Compound & Case & Functional & Distance between the titanium and germanium atoms [Å] & Shortest Ti–Cl interatomic distance [Å] \\
\hline
gaseous Ti(GeH3)Cl3⁺ & doublet, rearranged, cation of: trichloro(germyl)titanium & ωB97X-D3(BJ) & 3.660 & 2.141 \\